First-principles data

Task: estimate the LDA result for WSe<sub>2</sub> with 4 layers stacked AbA, CaC, AbA, BaB from the bottom up (sites lettered from the bottom, anions in capitals) (remark: not checked against measurements).
Answer: lattice constant (fixed at the lone layer's) 3.252 Å, electrostatic potential step (vacuum above minus below) 0.9 mV and out-of-plane 2D polarization (positive upward) 0.008 pC/m

Q: What does rev-vdW-DF2 give for an antiparallel SnS<sub>2</sub> homobilayer switching from AbC AcB to AbC BaC stacking by interlayer sliding (at -2% biaxial strain, sites lettered from the bottom, anions in capitals) (remark: not checked against measurements)?
A: The lattice constant (fixed at the lone layer's with this strain) is 3.603 Å, the change in the electrostatic potential step (vacuum above minus below) is -23.4 mV, the switchable 2D polarization (half the magnitude of the change in the vertical dipole per area) is 0.104 pC/m, the 2D elastic constant C11 of one layer is 84.2 N/m and the 2D elastic constant C12 of one layer is 21.7 N/m.